According to DFT (PBE), WSiC2 in #186 has a density of electronic states g(E) within roughly 0.2 eV on either side of the Fermi level of 0.369 states/eV per atom.
At the HSE06@PBE level, Nb2O5 in #10 (-1% strain applied along the [010] axis) shows a theoretical minimum vertical band gap of 4.538 eV. When unstrained Nb2O5 (orthorhombic, Pbam) is measured, the band gap is 3.5 eV.
At the revPBE level, Bi2PbSnO6 in #148 shows a theoretical minimum vertical band gap of 1.843 eV.
At the AM05 level, Li2TaSbO6 in #146 shows an effective mass of electrons of 0.72 m0.